First-principles data

Formula	Space group	Case	Functional	Remark	Result
monoclinic HfO2	P21/c	C on O's site next to Sc on Hf's site, in its lowest form at each charge	HSE06	the supercell may bias an open shell's anisotropy; not checked against measurements	slope of the formation energy with tensile biaxial strain in the (001) plane (charge +2, Fermi level at the valence band top) -32 meV/%; slope of the formation energy with tensile strain under uniaxial stress along [100] (charge +2, Fermi level at the valence band top) 24 meV/%
cubic yttrium sesquioxide	Ia-3	substitutional germanium impurity at the yttrium site next to a substitutional hafnium impurity at the yttrium site, charge -1, spin 1/2, on the Y site with 6 O at a mean 2.28 Å and the Y site with 6 O at a mean 2.28 Å, about C1 symmetry, nucleus: O with 1 Hf at 2.05 Å and 2 Y at 2.26 to 2.27 Å, 3.18 Å from the atom with the most spin	DD-PBE0 on HSE06 geometries	the sign means little, as η is near 1	quadrupole coupling eQVzz/h of ¹⁷O 0.97 MHz
reaction Ti(CH3CH(CH3)O)4(g) → Ti(s) + 4 C2H2(g) + 4 CO(g) + 10 H2(g)	-	-	RPBE//rev-vdW-DF2	this method missed its lab check, putting depositions too far uphill	electronic reaction energy 22.26 eV; reaction free energy with each gas at 1 bar (200 °C) 8.16 eV; reaction free energy with each gas at 1 bar (300 °C) 5.80 eV; reaction free energy with each gas at 1 bar (400 °C) 3.42 eV
gaseous MnCp(CO)(CNMe)⁺	-	sextet, cation of: carbonyl(cyclopentadienyl)(methyl isocyanide)manganese	ωB97M-V//ωB97X-D3(BJ)	a ground state's spin is unsure	electronic energy of the quartet relative to the sextet 0.00 eV
h-boron nitride	P6_3/mmc	substitutional magnesium impurity at the boron site next to a nitrogen-on-boron antisite defect, at the measured lattice, charge -1, atom: N with 2 B at 1.38 to 1.39 Å and 1 Mg at 1.91 Å, 1.6 Å from the defect	r²SCAN ΔSCF	such values missed their lab check	core-level N 1s binding-energy shift (relative to the perfect crystal) -3.24 eV; initial-state part of the N 1s shift (relative to the perfect crystal) -3.17 eV; final-state (screening) part of the N 1s shift (relative to the perfect crystal) -0.07 eV
antipolar orthorhombic (Pbca) ZrO2 with Sn on 6.25% of the cation sites	-	clamped to the polar phase's (111) plane at 0% biaxial strain, in its own lowest orientation, one quasi-random Zr30Sn2O64 cell	HSE06 on r²SCAN+rVV10 geometries	not checked against measurements	highest filled level relative to the polar Pca21 film's (aligned at the anions) -0.11 eV; lowest empty level relative to the polar Pca21 film's (aligned at the anions) -0.16 eV
amorphous SiO2 with 4.1 OH per nm²	-	band of the bend of OH bonded to Si (mixed with the antisymmetric Si-O stretch of OH bonded to Si; the 2nd highest in wavenumber of 3 such; one mode per cell) at the reacting site after the step (O)2Hf(NEtMe)2* + H2O → (O)2Hf(NEtMe)(OH)* + HNEtMe (earlier: Hf(NEtMe)4 binds at O-H and loses NEtMe as HNEtMe, then the grafted group loses NEtMe as HNEtMe to another O-H), 1.5 nm² cell	r²SCAN+rVV10	such values missed their lab check in r2SCAN+rVV10; one small patch, and a learned potential made the glass; the product may have lower forms	harmonic wavenumber 943 cm-1; harmonic wavenumber with D in place of H 746 cm-1
substitutional niobium on an zirconium site in a-Cu50Zr50	-	mean value over the sites sampled	RPBE on r²SCAN geometries	not checked against measurements; a learned potential made the glass; only 1 site gave a value	substitution energy (against bulk Nb and bulk Zr) 0.63 eV